Simulation summary

Compound  Symmetry  System  Method  Remark  Result
tantalum hemicarbide  No. 164  vacancy-mediated migration of vanadium, substitutional on the Ta site, paired with V_Ta  RPBE on r²SCAN geometries  not checked against measurements; activation energies built on it missed their lab check  migration barrier within the (001) plane 3.17 eV; upper bound on the barrier to 3D long-range migration, Em 4.56 eV; highest saddle-point energy for solute jumps, relative to the most stable solute–vacancy pair 2.96 eV
Ti2AlN  P63/mmc  Cd migration by the interstitial mechanism  optB86b-vdW on r²SCAN geometries  not checked against measurements  migration barrier within the (001) plane 0.28 eV; upper bound on the barrier to 3D long-range migration, Em 10.80 eV; solution energy at the highest saddle point, relative to bulk Cd 3.24 eV
palladium silicide  No. 189  vacancy-mediated migration of Zn, substitutional on the Pd site, paired with V_Pd  optB86b-vdW on r²SCAN geometries  not checked against measurements; activation energies built on it missed their lab check  migration barrier within the (001) plane 1.17 eV; upper bound on the barrier to 3D long-range migration, Em 1.36 eV; highest saddle-point energy for solute jumps, relative to the most stable solute–vacancy pair 0.34 eV
Ni2Al3  P-3m1  Al migration by the vacancy mechanism, self-diffusion  RPBE on r²SCAN geometries  not checked against measurements; activation energies built on it missed their lab check  migration barrier within the (001) plane 0.64 eV; upper bound on the barrier to 3D long-range migration, Em 0.92 eV
the Si vacancy on Si-terminated MnP-type PdSi(001)  -  ideal cut, lowest-energy termination  r2SCAN  this method missed its lab check on pure metals' adatoms; its lowest form is 2 × Si vacancy plus Si adatom; a lower path may exist; a lower form of the defect may exist; may depend on the cell's size; may not be converged with the cell's size; this ideal face wouldn't be stable in equilibrium  Em (∥ [010]) 1.07 eV; migration energy in the [010] direction referenced to the lowest metastable state on the path 0.72 eV; saddle-point energy Esp for jumps parallel to [010], measured from the unreconstructed defect 0.95 eV; migration energy perpendicular to [010] 1.21 eV; energy barrier for migration transverse to [010] from the lowest metastable minimum on the path 1.08 eV
trinickel silicide  No. 221  vacancy-mediated migration of Au, substitutional on the Ni site, paired with V_Ni  RPBE on r²SCAN geometries  not checked against measurements; an upper bound; activation energies built on it missed their lab check  migration energy for three-dimensional diffusion 1.14 eV; highest saddle-point energy for solute jumps, relative to the most stable solute–vacancy pair 0.50 eV
nickel monoaluminide  No. 221  vacancy-mediated migration of Ir, substitutional on the Ni site, paired with V_Ni  r2SCAN  not checked against measurements; activation energies built on it missed their lab check  migration energy for three-dimensional diffusion 3.55 eV; highest saddle-point energy for solute jumps, relative to the most stable solute–vacancy pair 3.55 eV
V2AlC  P63/mmc  Os migration by the vacancy mechanism, on Al's site, paired with a vacancy of Al  optB86b-vdW on r²SCAN geometries  not checked against measurements; activation energies built on it missed their lab check  migration barrier within the (001) plane 1.26 eV; highest saddle-point energy for solute jumps, relative to the most stable solute–vacancy pair 1.26 eV
niobium disilicide  No. 180  Cd_{i} diffusion  PBEsol on r²SCAN geometries  not checked against measurements  Em along [001] 1.10 eV; migration energy for three-dimensional diffusion 1.13 eV; solution energy at the highest saddle point, relative to bulk Cd 6.44 eV
diffusion of the interstitial H in bulk tetragonal WSi2  -  -  PBEsol  the same calculation in r2SCAN missed its lab check  energy barrier for migration 0.37 eV
purple gold  No. 225  vacancy-mediated migration of Mg, substitutional on the Al site, paired with V_Al  r2SCAN  not checked against measurements; activation energies built on it missed their lab check  migration energy for three-dimensional diffusion 1.17 eV; highest saddle-point energy for solute jumps, relative to the most stable solute–vacancy pair 0.72 eV
diffusion of the interstitial F along the (011) twin boundary in MnP-type NiSi  -  -  PBEsol  not checked against measurements; some host atoms leave their sites in the lowest form  activation energy for migration along [100] 0.86 eV; activation energy for migration along [01-1] 0.69 eV